Computed values

## zinc-blende SiGe (space group F-43m), Cr on Si's site, an ordered alloy, charge 0, spin 1, about Td symmetry
PBEsol on HSE06 geometries results
remark: may be spin-contaminated
total chromium spin population: 2.91 electrons
total germanium spin population: -0.62 electrons
total silicon spin population: -0.29 electrons